formula & symmetry & system & experiment & functional & result \\
\hline
Os9Cu intermetallic & #187 & - & - & DFT-PBE & total magnetic moment per atom 0.00 μB per atom \\
B20 PdAl & - & compare: mixture & PdAl (phase not stated): formation enthalpy -185 kJ/mol & RPBE & volume V from the Hammer–Hansen–Nørskov functional (RPBE) 15.07 Å³/atom; RPBE formation energy -0.881 eV per atom \\
Sr2Cu2CoO2S2 & #139 & - & - & DFT-r2SCAN & enthalpy of formation -1.56 eV per atom \\
Fe2Co2RhIr3 intermetallic & #99 & - & - & DFT-r2SCAN & enthalpy of formation -0.07 eV per atom \\
barium magnesium fluoride (BaMg2F6) & #225 & - & - & DFT-r2SCAN & theoretical density 3.98 g/cm^3; formation energy ΔEcp relative to the most competing phases 33 meV atom⁻¹; cohesive energy per atom 5.12 eV per atom \\
LiP (lithium monophosphide) & #33 & - & - & DFT-r2SCAN & total magnetic moment per atom 0.00 μB per atom \\
barium lead bromide (BaPbBr4) & #31 & - & - & r2SCAN+rVV10 & average volume per atom 32.2 Å³/atom \\
thallium lead vanadium sulfide (TlPbVS4) & #23 & - & - & DFT-PBE & total magnetic moment per atom 0.00 μB per atom \\
LiAlSbI7 & #4 & - & - & DFT-HSE06 & calculated Eg (direct) 2.79 eV \\
Mn2Ni2Ga intermetallic & #166 & - & - & DFT-r2SCAN & enthalpy of formation -0.29 eV per atom \\
LuAgF4 & I4/mcm & - & - & DFT-r2SCAN & total magnetic moment per atom 0.00 μB per atom \\
Mg2AlSi2N5 & #36 & no spin & - & DFT-r2SCAN & theoretical density 3.17 g/cm^3; cohesive energy per atom 5.38 eV per atom \\
Ba2Rh9Cd2In6 intermetallic & #166 & - & - & DFT-r2SCAN & total magnetic moment per atom 0.00 μB per atom \\
lanthanum chromium sulfide (LaCrS3) & #62 & - & - & DFT-r2SCAN & max. atomic moment 2.73 μ_B; Js 0.00 T; ferromagnetic stabilization energy relative to the lowest competing magnetic order -6 meV per magnetic atom \\
MoSeI & #216 & - & - & rev-vdW-DF2 & average volume per atom 24.2 Å³/atom \\
L12 ScIn3 & - & - & - & DFT-r2SCAN & total magnetic moment per atom 0.00 μB per atom \\
KAcSiS4 & #11 & - & - & HSEsol & calculated Eg (direct) 3.72 eV; theoretical density 3.79 g/cm^3; formation energy ΔEcp relative to the most competing phases -39 meV atom⁻¹ \\
cesium cadmium telluride (Cs2Cd3Te4) & #72 & - & Cs2Cd3Te4 (phase not stated): density 5.54 g/cm³ & r2SCAN+rVV10 & theoretical density 5.40 g/cm^3; formation energy ΔEcp relative to the most competing phases -34 meV atom⁻¹; cohesive energy per atom 2.59 eV per atom \\
LaPtZn2 intermetallic & #62 & no spin & - & DFT-r2SCAN & theoretical density 9.66 g/cm^3; cohesive energy per atom 3.87 eV per atom; D(EF) 0.428 per eV per atom \\
ordered Sn0.5Ge0.5Se & #26 & - & - & DFT-PBE & average volume per atom 26.4 Å³/atom \\
K2Pb2Si2O7 & #147 & - & - & DFT-PBE & theoretical density 4.91 g/cm^3; formation energy ΔEcp relative to the most competing phases -41 meV atom⁻¹; cohesive energy per atom 5.09 eV per atom \\
K3Co5S9 & Cm & - & - & DFT-r2SCAN & max. atomic moment 2.16 μ_B; Js 0.00 T; ferromagnetic stabilization energy relative to the lowest competing magnetic order -57 meV per magnetic atom \\
LiMnGeF7 & #5 & - & - & r2SCAN+rVV10 & max. atomic moment 4.20 μ_B; Js 0.00 T; ferromagnetic stabilization energy relative to the lowest competing magnetic order -14.3 meV per magnetic atom \\
hafnium cobalt silicide (Hf3Co4Si4) & #71 & - & - & DFT-r2SCAN & bulk modulus K 188 GPa \\